Simulation summary

amorphous indium gallium oxide with an atomic In:Ga ratio of 1:1, In atom (with a share of the trapped electrons; neighbours O at 2.17, 2.18, 2.19 and 2.30 Å; nearest metal In at 2.87 Å; 2.07 Å from the defect) at an O vacancy holding one H (charge -1; as H on metal; the missing O was bonded to 4 In; nearest metals In at 2.0 Å, In at 2.1 Å, In at 2.3 Å, In at 2.4 Å and In at 3.8 Å) by DFT-r2SCAN (remark: not checked against measurements; a learned potential made the glass; it may ionize in a larger cell; metals trap two of the electrons, and in HSE06 such forms are almost never as stable as charge +1; without the cell's charged background, about 0.2 eV higher per unit of positive charge; with the core hole its sign may differ) => initial-state chemical shift of the In 1s binding energy from its mean in the defect-free film 0.13 eV, initial-state ΔBE(In 1s) vs. the same atom without the defect 0.08 eV
amorphous HfO2 with 6.7 OH per nm², then modified (OH replaced by F: 3.3 per nm²), recoil ejection of HfF2 from the surface, kick along the outward normal to the group HfF2 as a whole with ligands that it shared with its neighbours, which has 4 Hf-O and 1 F-Hf bonds to the surface and whose Hf lies 1.91 Å below the highest atom, 1.19 nm² cell at 0 K by r²SCAN+rVV10 on r²SCAN geometries (remark: not checked against measurements; a learned potential made the glass) => neutral HfF₂ removal energy at frozen geometry 17.11 eV